Calculated properties

clean monoclinic ZrO2(-111) surface, S atom (in C4H9S; bonded to C, and to Zr of the surface; accepting an H bond from O) of reacted BuSH (split into C4H9S (on Zr) and H (on O)), at a coverage of 0.75/nm² by r²SCAN+rVV10 (remark: other products may be lower) => length of the S–C bond 1.83 Å, S–Zr(surf) bond length 2.61 Å, r(H···A) as hydrogen-bond acceptor from O–H 2.44 Å, height above the topmost non-hydrogen atom of the adsorbate-free surface 1.0 Å